Within HSE, Pb2Cd2HgSe5 (Cm) is found to have a mean distance between the mercury site and the 4 closest atoms of 2.676 Å. Within HSE, Cd3Hg3SSe5 (Cm) is found to have a mean distance between the mercury site and the 4 closest atoms of 2.669 Å. ordered Cd0.625Hg0.375S0.875Te0.125 (Cm) was studied in HSE, where its mean distance between the mercury site and the 4 closest atoms equals 2.597 Å. Within GGA-PBEsol, ordered Mg0.5Hg0.5Te0.125S0.125Se0.75 (Cm) is found to have a mean distance between the mercury site and the 4 closest atoms of 2.657 Å.